RbLiO (Pnma, no. 62) by r2SCAN → ρ 3.56 g/cc, E$_{compound}$ − E$_{competing}$ phases 0 meV/atom, energy of cohesion 3.24 eV atom⁻¹
β-GeSe$_2$ (P2$_1$/c, no. 14) by r2SCAN+D4 → ρ 4.27 g/cc, E$_{compound}$ − E$_{competing}$ phases 6 meV/atom [observed: density 4.39 g/cm³ (layered, α-GeS2 type)]
La$_5$Te$_4$I (R$\bar{3}$m, no. 166) by r2SCAN+rVV10 → ρ 6.56 g/cc, E$_{compound}$ − E$_{competing}$ phases 29 meV/atom, energy of cohesion 4.96 eV atom⁻¹, N(E$_F$) 0.65 per eV per atom
Ba$_4$Ir$_3$O$_{10}$ (P2$_1$/c, no. 14) by r2SCAN → ρ 8.38 g/cc, E$_{compound}$ − E$_{competing}$ phases -7 meV/atom, energy of cohesion 5.38 eV atom⁻¹, N(E$_F$) 0.24 per eV per atom
K2MnCr2Se6 (C2/m) by r2SCAN → ρ 4.30 g/cc, E$_{compound}$ − E$_{competing}$ phases -13 meV/atom, energy of cohesion 3.49 eV atom⁻¹
Pr$_{12}$Ni$_6$Sb (Im$\bar{3}$, no. 204) by r2SCAN → ρ 6.92 g/cc, E$_{compound}$ − E$_{competing}$ phases 7 meV/atom, N(E$_F$) 1.05 per eV per atom
Y$_6$CN$_2$ (C2/m, no. 12) by r2SCAN+rVV10 → ρ 4.89 g/cc, E$_{compound}$ − E$_{competing}$ phases 40 meV/atom, energy of cohesion 5.83 eV atom⁻¹, N(E$_F$) 0.47 per eV per atom
ScZrOs2 (Fm-3m) by r2SCAN → ρ 12.67 g/cc, E$_{compound}$ − E$_{competing}$ phases 6 meV/atom, energy of cohesion 7.04 eV atom⁻¹, N(E$_F$) 0.49 per eV per atom